Simulation summary

## tetragonal Cu2CoNi9O16 [P-4m2]
PBE+U results
average volume per atom: 10.1 Å³/atom

## rhombohedral InGaAsSb [R3m], (10-10) biaxial strain, ε = +3%
PBE results
remark: doubtful: it includes the strain energy of another functional's geometry
total energy per atom referenced to zero strain: -2.242 meV/atom